DFT results

copper(III) fluoride (CuF$_{3}$), 2D sheet | DFT (PBEsol) (remark: doubtful) | work function φ 8.88 eV
Zr$_{3}$O in P6$_{3}$22, (11$\bar{2}$0) surface, 11.2 Å thick layer | DFT (r2SCAN) | theoretical VBM–CBM gap 0.00 eV
Au$_{5}$Cu$_{4}$Ga$_{2}$ in C2/m, (100) surface, 4.3 Å thick layer | DFT (PBEsol) | surface energy 1.35 J/m²
Bi$_{8}$Se$_{5}$STe$_{6}$ in Pm | rev-vdW-DF2 | formation enthalpy -0.33 eV/atom
CsCrTe$_{2}$ in R$\bar{3}$m, (11$\bar{2}$0) surface, 8.3 Å thick layer | HSEsol | IP 3.81 eV
V$_{6}$Cr$_{4}$MoIn in Immm | DFT (r2SCAN) | average DOS within approximately ±0.4 eV of the Fermi level 0.835 states/eV per atom | ΔE$_{mix}$ vs. Immm V$_{6}$Cr$_{5}$In and Immm V$_{6}$Mo$_{5}$In 14.87 meV per atom
Ba$_{2}$SrMg$_{2}$As$_{4}$ in C2/m | PET-OMat-S (machine-learned potential) | VRH shear modulus G 23.63 GPa | Hill Young's modulus E$_{H}$ 58.94 GPa | max. Γ phonon freq. (computed cell) 259.0 cm-1 | ΔE$_{mix}$ vs. C2/m Ba$_{3}$Mg$_{2}$As$_{4}$ and C2/m Sr$_{3}$Mg$_{2}$As$_{4}$ -10.66 meV per atom | ν$_{VRH}$ 0.247 | isotropic aggregate V$_{P}$ 3.952 km s⁻¹
Ta2MoN3 in P-6m2, (11-20) surface, 8.7 Å film | HISS | average DOS within approximately ±0.2 eV of the Fermi level 0.251 states/eV per atom
Pb3Cd3S4Se2 in Cm, neutral Pb vacancy (site 1 of 3), 36-atom cell, from the pure elements | mBEEF (remark: doubtful: it includes the strain energy of another functional's geometry) | energy of formation 2.29 eV
ScZrN in P3m1, substitutional phosphorus impurity at the nitrogen site (P$_\text{N}$), site fraction 1/9 | rVV10 (remark: doubtful: it includes the strain energy of another functional's geometry) | substitutional energy 1.92 eV
Ti$_{3}$VC$_{2}$N$_{2}$ in P4/mmm | hybrid DFT (HSE06) | average DOS within approximately ±0.4 eV of the Fermi level 0.343 states/eV per atom
PbPo in Fm-3m | WC | theoretical VBM–CBM gap 0.32 eV
PtNi$_{2}$Cu$_{5}$ in I4/mmm, (100) surface, 9.0 Å thick layer | DFT (r2SCAN) | work function φ 4.92 eV
Ba$_{2}$Au$_{4}$AgSi$_{3}$ in P$\bar{4}$m2, neutral silver on the gold site (Ag$_\text{Au}$) (site 2 of 3), 30 atoms per supercell, pure elements as reference | hybrid DFT (HSE06) (remark: doubtful: it includes the strain energy of another functional's geometry) | energy of formation 0.47 eV
Sr$_{2}$IrO$_{3}$ in Immm, (100) surface, 5.5 Å thick layer | DFT (PBEsol) | work function φ 3.36 eV
Al$_{4}$C$_{2}$SSe in I$\bar{4}$, substitutional antimony impurity at the selenium site (Sb$_\text{Se}$), site fraction 1/8 | DFT (r2SCAN) | substitutional energy 3.85 eV
Rh4Ni in I4/mmm | DFT (r2SCAN) | a 2.678 angstrom | unit-cell edge length c 18.27 angstrom | density ρ 11.92 g/cm³ | mean nearest-neighbour (NN) spacing 2.605 angstrom | minimum interatomic distance 2.556 angstrom
Heusler TiCo$_{2}$Si, (110) surface, 6.0 Å thick layer | DFT (r2SCAN) | work function φ 4.36 eV
Pb$_{8}$S$_{6}$SeTe in P2/m, substitutional bismuth impurity at the lead site (Bi$_\text{Pb}$) (site 3 of 4), site fraction 1/16 | DFT (r2SCAN) | substitutional energy 1.29 eV
IrRh in R-3m, neutral Rh vacancy, 32-atom cell | DFT (PBEsol) | average DOS within approximately ±0.4 eV of the Fermi level 1.165 states/eV per atom
VFe$_{2}$Pt$_{2}$, (001) surface slab, ~8 Å thick ({110} of the parent tetragonal lattice), outermost Pt replaced by Pd | vdW-DF-C09 (remark: doubtful) | work function φ 4.30 eV
PdNi, (11-20) film, about 8 Å thick, with Pt for the outermost Pd | hybrid DFT (HSE06) | work function φ 4.68 eV
Cs$_{2}$BiF$_{6}$ in Fm$\bar{3}$m | DFT (r2SCAN) | formation enthalpy -2.60 eV/atom
scandium(III) telluride (Sc$_{2}$Te$_{3}$) in R$\bar{3}$c | AM05 (remark: doubtful: it includes the strain energy of another functional's geometry) | formation enthalpy -1.20 eV/atom